First-principles data

3C-SiC, Au substitutional on Si (Au_Si), 3C polytype, charge 0, spin 3/2, about Td symmetry, nucleus: C with 4 Si at 1.88 to 1.89 Å, 4.78 Å from the atom with the most spin, mean of 12 alike; r2SCAN on HSE06 geometries; atomic spin population (Voronoi partitioning) 0.037 electrons
monoclinic HfO2, Se substitutional on O (Se_O), charge -1, spin 1/2, on the O site with 3 Hf at a mean 2.08 Å, about C1 symmetry, nucleus: Hf with 7 O at 2.05 to 2.27 Å, 5.53 Å from the atom with the most spin; HSE; atomic spin population (Voronoi partitioning) 0.006 electrons; integrated d spin density inside the atomic PAW sphere 0.005 electrons